First-principles data

optB88-vdW//rev-vdW-DF2 gives the surface reaction Ru(C2H5)(CO)_ads → Ru(C2H5)_ads + CO_ads over Ru(0001) (remark: the same calculation in rev-vdW-DF2 missed its lab check) an ETS − EIS, with the adsorbed reactant as initial state of 0.26 eV.